Calculated properties

r2SCAN + SOC predicts that holes in orthorhombic Ca2BN2H (Pnma) has a peak τ-scaled power factor σS²/τ at 300 K of 12 ×10¹⁰ W/(m K² s).
r2SCAN + SOC predicts that conduction electrons in orthorhombic yttrium zinc sulfide (Y2ZnS4) (Pnma) has a peak τ-scaled power factor σS²/τ at 900 K of 37 ×10¹⁰ W/(m K² s).
r2SCAN + SOC predicts that holes in orthorhombic scandium gallium sulfide (ScGaS3) (Pnma) has a peak τ-scaled power factor σS²/τ at 300 K of 12 ×10¹⁰ W/(m K² s).
HSE06 + SOC predicts that holes in triclinic Sb2O8STe (P-1) has a highest power factor normalised by the relaxation time at 300 K with a Seebeck coefficient of magnitude no less than 100 microvolts per K of 9.0 ×10¹⁰ W/(m K² s).
r2SCAN + SOC gives holes in orthorhombic SnSr2S3F2 (Pnma) a peak τ-scaled power factor σS²/τ at 300 K of 8.4 ×10¹⁰ W/(m K² s), a peak τ-scaled power factor σS²/τ at 600 K of 19 ×10¹⁰ W/(m K² s) and a peak τ-scaled power factor σS²/τ at 900 K of 24 ×10¹⁰ W/(m K² s).
r2SCAN + SOC gives holes in rhombohedral In4CdP4S (R3m) (remark: The undoped crystal's own electrons and holes change the coefficient by 10 μV/K or more up to 10¹⁸ per cm³ at 900 K, and the second set's often at heavier doping and lower temperature too. Those values hang on the gap, and on giving electrons and holes the same relaxation time. r2SCAN usually makes a gap too narrow. HSE06 gives these bands a gap of 1.28 eV) a highest power factor normalised by the relaxation time at 600 K with a Seebeck coefficient of magnitude no less than 100 microvolts per K of 13 ×10¹⁰ W/(m K² s).
HSE06 + SOC gives holes in marcasite FeTe2 a peak τ-scaled power factor σS²/τ at 300 K of 5.3 ×10¹⁰ W/(m K² s), a peak τ-scaled power factor σS²/τ at 600 K of 14 ×10¹⁰ W/(m K² s) and a peak τ-scaled power factor σS²/τ at 900 K of 25 ×10¹⁰ W/(m K² s).
HSE06 + SOC predicts that electrons in IOF3 (P212121) has a peak τ-scaled power factor σS²/τ at 900 K of 16 ×10¹⁰ W/(m K² s).
r2SCAN + SOC predicts that holes in apatite-type La3Ba2Si3O12F (remark: The holes are so heavy that they may hop rather than move in bands, which the calculation assumes) has a peak τ-scaled power factor σS²/τ at 300 K of 4.9 ×10¹⁰ W/(m K² s), a peak τ-scaled power factor σS²/τ at 600 K of 8.6 ×10¹⁰ W/(m K² s) and a peak τ-scaled power factor σS²/τ at 900 K of 10 ×10¹⁰ W/(m K² s).
HSE06 + SOC predicts that holes in triclinic cesium mercury tin sulfide (Cs2Hg3Sn2S8) (P-1) has a peak τ-scaled power factor σS²/τ at 600 K of 18 ×10¹⁰ W/(m K² s) and a peak τ-scaled power factor σS²/τ at 900 K of 23 ×10¹⁰ W/(m K² s).
HSE06 + SOC predicts that conduction electrons in tetragonal zinc beryllium telluride (ZnBeTe2) (I-42d) has a highest power factor normalised by the relaxation time at 300 K with a Seebeck coefficient of magnitude no less than 100 microvolts per K of 8.1 ×10¹⁰ W/(m K² s).
HSE06 + SOC predicts that holes in tetragonal sodium palladium hydride (Na2PdH4) (I4/mmm) has a peak τ-scaled power factor σS²/τ at 300 K of 19 ×10¹⁰ W/(m K² s), a peak τ-scaled power factor σS²/τ at 600 K of 38 ×10¹⁰ W/(m K² s) and a peak τ-scaled power factor σS²/τ at 900 K of 45 ×10¹⁰ W/(m K² s).
r2SCAN + SOC gives conduction electrons in rhombohedral Bi2Ge3Se6 (R3m) (remark: The undoped crystal's own electrons and holes change the coefficient by 10 μV/K or more up to 10²¹ per cm³ at 300 K, up to 10²¹ at 600 K and up to 10²¹ at 900 K, and the second set's often at heavier doping and lower temperature too. Those values hang on the overlap, and on giving electrons and holes the same relaxation time. r2SCAN can close a real gap. HSE06 gives these bands no gap) a peak τ-scaled power factor σS²/τ at 300 K of 0.015 ×10¹⁰ W/(m K² s), a peak τ-scaled power factor σS²/τ at 600 K of 0.68 ×10¹⁰ W/(m K² s) and a peak τ-scaled power factor σS²/τ at 900 K of 1.1 ×10¹⁰ W/(m K² s).
HSE06 + SOC gives holes in monoclinic GeO2 (C2) (remark: The holes are so heavy that they may hop rather than move in bands, which the calculation assumes) a peak τ-scaled power factor σS²/τ at 900 K of 13 ×10¹⁰ W/(m K² s).
HSE06 + SOC gives holes in rhombohedral Sb4S3 (R-3m) a peak τ-scaled power factor σS²/τ at 300 K of 1.8 ×10¹⁰ W/(m K² s), a peak τ-scaled power factor σS²/τ at 600 K of 3.8 ×10¹⁰ W/(m K² s) and a peak τ-scaled power factor σS²/τ at 900 K of 3.3 ×10¹⁰ W/(m K² s).
HSE06 + SOC gives conduction electrons in hexagonal indium sulfide (InS) (P63/mmc) a peak τ-scaled power factor σS²/τ at 300 K of 4.4 ×10¹⁰ W/(m K² s), a peak τ-scaled power factor σS²/τ at 600 K of 16 ×10¹⁰ W/(m K² s) and a peak τ-scaled power factor σS²/τ at 900 K of 34 ×10¹⁰ W/(m K² s).